{"compound": "Ti2Sn", "space_group": "I4/mmm, tetragonal", "system": "+1.2% shear strain between [001] and [100]", "method": "HSE06", "computed band gap E_g [eV]": 0.00}
{"compound": "Ti3Nb3Al2C4", "space_group": "P-3m1, trigonal", "method": "r²SCAN", "DOS within ~0.4 eV of E_F [states/eV per atom]": 0.299}
{"compound": "Rb2AuLiSe2", "space_group": "C2/m, monoclinic", "method": "GGA-PBEsol", "static dielectric constant κ": 8.8}
{"compound": "HfAg2In", "space_group": "P2/m", "method": "PET-OMat-S (machine-learned potential)", "frequency of the lowest Γ-point optical mode (negative values denote imaginary frequencies) [cm-1]": 30.56}
{"compound": "Hf2PbAs3", "space_group": "P-4m2, tetragonal", "method": "r²SCAN", "cell parameter a [angstrom]": 3.892, "cell length c [angstrom]": 8.267, "theoretical density [g/cc]": 10.46, "mean nearest-neighbor separation [angstrom]": 2.765, "average distance from Pb to its 8 nearest neighbors [angstrom]": 2.915}
{"compound": "Rh2PdAl", "space_group": "I4/mmm, tetragonal", "method": "GGA-PBEsol", "(ρλ)_avg over directions [10⁻¹⁶ Ω m²]": 8.763, "product of resistivity and electron mean free path in the ab plane [10⁻¹⁶ Ω m²]": 7.530, "ρλ figure of merit for c-axis transport [10⁻¹⁶ Ω m²]": 13.03, "ν_H": 0.343, "polycrystalline longitudinal sound velocity [km s⁻¹]": 5.680, "S-wave velocity of the polycrystalline material [km s⁻¹]": 2.780}
{"compound": "La6MnZnN2", "space_group": "I4/mmm, tetragonal", "system": "+2.4% biaxial strain in the (110) plane", "method": "vdW-DF2", "net magnetic moment μ [μ_B/atom]": 0.35}
{"compound": "K3InNb2O8", "space_group": "P-3m1", "method": "HSE06", "computed band gap E_g [eV]": 5.80}